Calculated properties

the polar orthorhombic Pca21 phase of HfO2 in which yttrium replaces 6.25% of the cations, filling consecutive cation planes normal to c one at a time, and 1.56% of the oxygen atoms are removed for charge balance (σ = 0, Hf30Y2O63 supercell) was studied in HSE06 (remark: not checked against measurements), where its K_VRH equals 214 GPa and its Hill average of the shear modulus, μH equals 110 GPa.